Calculated properties

Ni2O2F in P-1 / r2SCAN / calculated minimum direct band gap: 0.54 eV
YRuO3 in Pnma / r2SCAN / density: 6.91 g/cm³ / energy above the lowest-energy combination of other phases: 76 meV atom⁻¹ / cohesive energy per atom: 6.23 eV/atom